formula & functional & remark & n-type SBH [eV] & p-type SBH [eV] \\
\hline
ZrN on AlGaN2(000-1) & r²SCAN with HSE06 band edges & this method failed its lab check & 2.32 & 1.86 \\